## HfTi2C (space group Cmmm)
r2SCAN results
length of lattice vector a: 4.616 Å
b: 8.762 Å
cell length c: 3.088 Å
crystal density: 7.611 g/cm³
⟨dNN⟩: 2.147 Å
minimum interatomic distance: 2.093 Å

## Zr3SSe5 (space group Cm)
PET-OMAD-S+D3(BJ) (machine-learned potential) results
atomic volume: 22.3 Å³ per atom

## C54 TiSi2 (space group Fddd), Re substituting for Si, 1 in 24
PBEsol results
electronic density of states near the Fermi level (within about 0.4 eV): 0.406 states/eV per atom

## MgLa2(001) surface (space group Cmcm), 8.6 Å film
r2SCAN results
remark: doubtful: the cells may differ in a second way, such as a distortion that only some of them made, so their differences needn't come from the stated change
surface energy: 0.82 J/m2